First-principles data

Q: What does harmonic transition-state theory on r2SCAN+rVV10//rev-vdW-DF2 give for the H-elimination step cyclo[C(CHCH₂)CHCHCHCH]* → cyclo[C(CHCH)CHCHCHCH]* + H* on an Ru(0001) slab (remark: the same calculation in rev-vdW-DF2 missed its lab check on barriers)?
A: The lg(k_fwd/s⁻¹) at 200 °C is 9.8, the lg(k_fwd/s⁻¹) at 300 °C is 10.4, the lg(k_fwd/s⁻¹) at 400 °C is 10.8 and the log10(k_rev/s⁻¹) at 300 °C, per site at unit coverages is 7.4.

Task: estimate the harmonic transition-state theory on RPBE//rev-vdW-DF2 result for the step in which adsorbed NH₃ and adsorbed F react to give adsorbed NH₂ and adsorbed HF on Mo(321).
Answer: log10(kf/s⁻¹) at 200 °C, per site at unit coverages 0.8, log10(kf/s⁻¹) at 300 °C, per site at unit coverages 2.8, log10(kf/s⁻¹) at 400 °C, per site at unit coverages 4.2 and log10(k_rev/s⁻¹) at 300 °C, per site at unit coverages 9.7